Simulation summary

With PBEsol, we obtain for Ca₃Bi₃As₂PSe₂S in P1 a longitudinal acoustic velocity (polycrystalline average) of 4.110 km s⁻¹, a polycrystalline transverse sound velocity of 2.384 km s⁻¹ and a θ_D from the mean sound velocity of 267.3 K.

Calculations on Lu₂CCl₂ in C2/m with PBEsol+D3(BJ) yield a cell volume per atom of 18.8 Å^3/atom.

With PBEsol, we obtain for an AuAg₅(101) slab in P4/mmm (film 11.2 angstroms in thickness) an electron work function of 4.44 eV.

Calculations on a neutral Au_Pd center in Zr₂PdAu in P4/mmm (32-atom supercell) with HSE06 yield a DOS within ~0.4 eV of E_F of 0.827 states/eV per atom.